First-principles data

orthorhombic ordered Ba0.25Ca0.75O (No. 65); DFT-HSE06; formation enthalpy: -2.83 eV per atom
rhombohedral In2Al3N3P2 (No. 160); SCAN (remark: doubtful: it includes the strain energy of another functional's geometry); formation enthalpy: -0.51 eV per atom
D022 niobium trialuminide (No. 139); PET-OMat-S (machine-learned potential); formation enthalpy: -0.42 eV per atom
tetragonal Mg2Pd5P2 (No. 123); DFT-PBEsol; formation enthalpy: -0.70 eV per atom
tetragonal YTaPb (No. 129); DFT-HSE06; formation enthalpy: -0.28 eV per atom
Mg4Pd3Cu (Cmcm); DFT (LDA) (remark: doubtful: it includes the strain energy of another functional's geometry); formation enthalpy: -0.57 eV per atom
CoP2 (Pa-3); WC (remark: doubtful: it includes the strain energy of another functional's geometry); formation enthalpy: -0.42 eV per atom
tetragonal In4BiTe3 (No. 139); DFT (LDA) (remark: doubtful: it includes the strain energy of another functional's geometry); formation enthalpy: -0.24 eV per atom